DFT results

With WC, we obtain for CdSiSb₂ (space group P4/mmm) a DOS within ~0.2 eV of E_F of 0.473 states/eV per atom.